According to one-shot HSE06 on r²SCAN+rVV10 orbitals and geometries, a free-standing HfO2 slab (parent phase: antipolar orthorhombic Pbca, orientation: (010), cation layers: 5) (bare slab, Miller indices for a 10.0 × 5.2 × 5.0 Å cell) (remark: not checked against measurements) has a surface energy σ (mean of both faces) of 1.8 J/m^2, an energy with respect to the bulk monoclinic (P21/c) phase of 611.2 meV per cation and a bulk energy of the parent phase with respect to monoclinic P21/c bulk of 56.9 meV per cation.
At the r²SCAN+rVV10 level, a free-standing (-111) film of 5 cation layers cut from monoclinic (P21/c) Hf0.5Zr0.5O2 (Hf and Zr in alternate planes, with 1 H2O taken up on each face per 44 Å² cell) (remark: this method missed its lab check) shows a surface energy σ (mean of both faces, relative to the crystal and free H2O at 0 K) of 0.8 J/m^2 and an E_ads per H2O on the clean slab (negative if exothermic) of -1.653 eV.
According to PBEsol on r²SCAN+rVV10 geometries, a nonpolar o-phase (Pbcn) ZrO2 (100) film with 8 layers of metal ions and vacuum on both sides (bare slab, Miller indices for a 5.0 × 5.6 × 5.2 Å cell) (remark: not checked against measurements; the Pbcn crystal isn't quite a minimum; it may have no barrier to the lower form; only metastable) has a surface energy σ (mean of both faces) of 1.8 J/m^2, an energy with respect to the bulk monoclinic (P21/c) phase of 559.5 meV per cation and a magnitude of the vacuum-level offset between the two faces of 0.00 eV.